{"formula": "GaBP₂", "sg": "R3m", "case": "neutral Ga monovacancy (VGa), 28-atom simulation cell, with respect to the elemental phases", "xc": "PBEsol", "formation energy [eV]": 1.90}
{"formula": "D023 ZrAl₃", "case": "neutral Al monovacancy (VAl) (site 1 of 3), 40-site supercell, μ_Al at the Al-rich limit", "xc": "PET-OMAD-S (machine-learned potential)", "formation energy [eV]": 1.61}
{"formula": "beta-Si₃N₄", "case": "neutral N monovacancy (VN) (site 2 of 2), 28-site supercell, μ_Si at the Si-rich limit", "xc": "SevenNet-l3i5 (machine-learned potential)", "formation energy [eV]": 3.31}
{"formula": "A15 Nb₃Sn", "sg": "Pm3̄n", "case": "neutral Sn on the Nb site (SnNb), 32-site supercell, μ_Sn at the Sn-rich limit", "xc": "r2SCAN", "remark": "doubtful: it includes the strain energy of another functional's geometry", "formation energy [eV]": 0.24}
{"formula": "ordered AlP₀.₅As₀.₅", "sg": "R3m", "case": "neutral P on the Al site (PAl) (next to 3 As and 1 P), 64-atom simulation cell, with respect to the elemental phases", "xc": "PBEsol+D3(BJ)", "formation energy [eV]": 2.66}
{"formula": "Ti₃Se₄Te₂", "sg": "P3̄m1", "case": "neutral Ti monovacancy (VTi) (next to 6 Te), 36-atom simulation cell, with respect to the elemental phases", "xc": "LDA", "remark": "doubtful: it includes the strain energy of another functional's geometry", "formation energy [eV]": 3.56}
{"formula": "TaWSSe3", "sg": "P3m1", "case": "neutral Cu interstitial, 24-atom cell, from the pure elements", "xc": "r2SCAN+D3(BJ)", "formation energy [eV]": 0.50}
{"formula": "SnGeSi", "sg": "P3m1", "case": "neutral Ge on the Si site (GeSi) (next to 3 Ge and 1 Sn), 24-atom simulation cell, with respect to the elemental phases", "xc": "LDA", "remark": "doubtful: it includes the strain energy of another functional's geometry", "formation energy [eV]": -0.24}
{"formula": "Sb₂SSeI₂", "sg": "P2₁/m", "case": "neutral Se monovacancy (VSe), 24-atom simulation cell, with respect to the elemental phases", "xc": "r2SCAN+D3(BJ)+SOC", "remark": "doubtful: it includes the strain energy of another functional's geometry", "formation energy [eV]": 1.39}
{"formula": "Ga₂AlP₂As", "sg": "P3m1", "case": "neutral interstitial Al (Alᵢ), 24-atom simulation cell, with respect to the elemental phases", "xc": "LAK", "remark": "doubtful: it includes the strain energy of another functional's geometry", "formation energy [eV]": 5.26}
{"formula": "ordered InP₀.₂₅As₀.₅Sb₀.₂₅", "sg": "Cmmm", "case": "neutral interstitial P (Pᵢ), 32-atom simulation cell, with respect to the elemental phases", "xc": "PBEsol", "formation energy [eV]": 0.69}
{"formula": "Ti₃V₂Si₃", "sg": "P6₃/mcm", "case": "neutral vanadium monovacancy (v(V)), 32-atom simulation cell, with respect to the elemental phases", "xc": "LDA", "formation energy [eV]": 2.88}
{"formula": "Ba₂LaTaO₆", "sg": "C2/m", "case": "neutral O monovacancy (VO) (4-fold site), 30-atom simulation cell, with respect to the elemental phases", "xc": "MACE-MPA-0 (machine-learned potential)", "formation energy [eV]": 6.27}
{"formula": "GeSb2Se2Te2", "sg": "R3m", "case": "neutral Ge-on-Se antisite (next to 3 Sb), 28-atom cell, from the pure elements", "xc": "LDA", "remark": "doubtful: it includes the strain energy of another functional's geometry", "formation energy [eV]": 0.93}
{"formula": "SnGe₄C", "sg": "P3m1", "case": "neutral C monovacancy (VC), 24-atom simulation cell, with respect to the elemental phases", "xc": "PBE", "formation energy [eV]": -2.44}
{"formula": "Ge₂Sn", "sg": "P3m1", "case": "neutral Ge monovacancy (VGe) (site 7 of 8), 36-site supercell, μ_Sn at the Sn-rich limit", "xc": "MACE-MPA-0 (machine-learned potential)", "formation energy [eV]": 2.26}
{"formula": "Fe2Ni", "sg": "I4/mmm", "case": "neutral Fe vacancy, 27-atom cell, Ni-rich", "xc": "PBE", "formation energy [eV]": 1.83}
{"formula": "WMoN2", "sg": "P3m1", "case": "neutral Mo vacancy (site 2 of 2), 32-atom cell, from the pure elements", "xc": "PET-OMat-S (machine-learned potential)", "formation energy [eV]": -0.27}
{"formula": "Nb₆AlSb", "sg": "Pm3̄", "case": "neutral Al monovacancy (VAl), 32-atom simulation cell, with respect to the elemental phases", "xc": "PBEsol", "remark": "doubtful: it includes the strain energy of another functional's geometry", "formation energy [eV]": 4.60}
{"formula": "Zn3SeTe2", "sg": "P3m1", "case": "neutral Te-on-Se antisite (site 2 of 2), 36-atom cell, from the pure elements", "xc": "r2SCAN", "formation energy [eV]": 0.44}
{"formula": "Al4PAs3", "sg": "Amm2", "case": "neutral As interstitial, 64-atom cell, from the pure elements", "xc": "PET-OMat-S (machine-learned potential)", "formation energy [eV]": 3.06}
{"formula": "SiC", "sg": "Cmmm", "case": "neutral F interstitial defect (Fᵢ), 28-site supercell, μ_C at the C-rich limit", "xc": "LDA", "remark": "doubtful: it includes the strain energy of another functional's geometry", "formation energy [eV]": -2.30}
{"formula": "MoSSe", "sg": "P3m1", "case": "neutral S monovacancy (VS) (site 2 of 4), 36-atom simulation cell, with respect to the elemental phases", "xc": "PBE+rVV10L", "remark": "doubtful: it includes the strain energy of another functional's geometry", "formation energy [eV]": 3.07}
{"formula": "IrCuAl₄", "sg": "I422", "case": "neutral Cu monovacancy (VCu), 24-atom simulation cell, with respect to the elemental phases", "xc": "MACE-MPA-0 (machine-learned potential)", "formation energy [eV]": 0.91}